First-principles data

r2SCAN run on Mo₂FeGaN in P4/mmm, tetragonal finished: resistivity times mean free path along worst axis = 20.6 ×10⁻¹⁶ Ω m², spin polarisation of current = 9 %
r2SCAN run on Nb4AlB in P4/mcc finished: resistivity times mean free path along worst axis = 20.5 ×10⁻¹⁶ Ω m²
r2SCAN run on ordered CaAg₂Ga₁.₅Al₀.₅ in P4̄m2, tetragonal finished: resistivity times mean free path along worst axis = 13.7 ×10⁻¹⁶ Ω m²
r2SCAN run on ScPdP in Pnma, orthorhombic finished: resistivity times mean free path along worst axis = 764 ×10⁻¹⁶ Ω m²
r2SCAN run on BaSr2Au8Sn3 in C2/m finished: resistivity times mean free path along worst axis = 28.4 ×10⁻¹⁶ Ω m²
r2SCAN run on Mg₂Ni₂Ge₃ in C2/m, monoclinic finished: resistivity times mean free path along worst axis = 13.3 ×10⁻¹⁶ Ω m²
r2SCAN run on CoAlSi in P2₁/m, monoclinic finished: resistivity times mean free path along worst axis = 16.4 ×10⁻¹⁶ Ω m²
r2SCAN run on Mn₂Te₃ in P6₃/mcm, hexagonal finished: resistivity times mean free path along worst axis = 43.1 ×10⁻¹⁶ Ω m², spin polarisation of current = 93 %
r2SCAN run on Ti₈WSb₂ in Immm, orthorhombic finished: resistivity times mean free path along worst axis = 67.7 ×10⁻¹⁶ Ω m²
r2SCAN run on La₃Si₄ in Cmcm, orthorhombic finished: resistivity times mean free path along worst axis = 53.8 ×10⁻¹⁶ Ω m²
r²SCAN+rVV10 run on Y₈Ge₃BiTe₄ in R3̄m, rhombohedral finished: resistivity times mean free path along worst axis = 47.8 ×10⁻¹⁶ Ω m²
r²SCAN+rVV10 run on La4Bi3Se in P2/c finished: resistivity times mean free path along worst axis = 36.8 ×10⁻¹⁶ Ω m²
r2SCAN run on La8Ti in I4/mmm finished: resistivity times mean free path along worst axis = 20.7 ×10⁻¹⁶ Ω m², spin polarisation of current = -10 %
r2SCAN run on ScZr₂Mn in I4/mmm, tetragonal finished: resistivity times mean free path along worst axis = 28.9 ×10⁻¹⁶ Ω m²
r2SCAN run on Mn₄CoIrSi₂ in P4̄m2, tetragonal finished: resistivity times mean free path along worst axis = 46.4 ×10⁻¹⁶ Ω m², spin polarisation of current = -26 %
r2SCAN run on Ca₂Co₁₂P₇ in P6̄, hexagonal finished: resistivity times mean free path along worst axis = 115 ×10⁻¹⁶ Ω m², spin polarisation of current = 48 %
r2SCAN run on Pd₂Cu in I4/mmm, tetragonal finished: resistivity times mean free path along worst axis = 10.3 ×10⁻¹⁶ Ω m²
r2SCAN run on GdGa₂ in P6/mmm, hexagonal finished: resistivity times mean free path along worst axis = 20.5 ×10⁻¹⁶ Ω m²
r²SCAN+rVV10 run on Ba₂Al₂Bi₃ in C2/m, monoclinic finished: resistivity times mean free path along worst axis = 276 ×10⁻¹⁶ Ω m²
r2SCAN run on FeCo3Pt4 in Pmma finished: resistivity times mean free path along worst axis = 13.8 ×10⁻¹⁶ Ω m², spin polarisation of current = 59 %
r2SCAN run on VRu₂Rh₈ in C2/m, monoclinic finished: resistivity times mean free path along worst axis = 10.1 ×10⁻¹⁶ Ω m²
r2SCAN run on PtSn₆Sb in C2/m, monoclinic finished: resistivity times mean free path along worst axis = 31.9 ×10⁻¹⁶ Ω m²
r2SCAN run on Sc₆MnSb₂ in P6̄2m, hexagonal finished: resistivity times mean free path along worst axis = 59.7 ×10⁻¹⁶ Ω m², spin polarisation of current = 9 %
r2SCAN run on TaV₂Ga in P4/mmm, tetragonal finished: resistivity times mean free path along worst axis = 48.2 ×10⁻¹⁶ Ω m²
r2SCAN run on Ni₆CuSb in P6̄m2, hexagonal finished: resistivity times mean free path along worst axis = 24.7 ×10⁻¹⁶ Ω m²
r2SCAN run on NdB₂C₂ in P4/mbm, tetragonal finished: resistivity times mean free path along worst axis = 15.6 ×10⁻¹⁶ Ω m²
r2SCAN run on Mg₆Ir₅Zn in Cmmm, orthorhombic finished: resistivity times mean free path along worst axis = 17.2 ×10⁻¹⁶ Ω m²
r²SCAN+rVV10 run on Ba₃LaS₄ in Cmmm, orthorhombic finished: resistivity times mean free path along worst axis = 38.1 ×10⁻¹⁶ Ω m²
r2SCAN run on Sc₂ZrNi₄Ge₄ in Immm, orthorhombic finished: resistivity times mean free path along worst axis = 28.8 ×10⁻¹⁶ Ω m²
r2SCAN run on Y2PdCu in P4/mmm finished: resistivity times mean free path along worst axis = 11.1 ×10⁻¹⁶ Ω m²
r²SCAN+rVV10 run on Nb3WSe2S6 in Imm2 finished: resistivity times mean free path along worst axis = 175 ×10⁻¹⁶ Ω m², spin polarisation of current = 26 %
r²SCAN+rVV10 run on La₅P₄Te in Immm, orthorhombic finished: resistivity times mean free path along worst axis = 56.4 ×10⁻¹⁶ Ω m²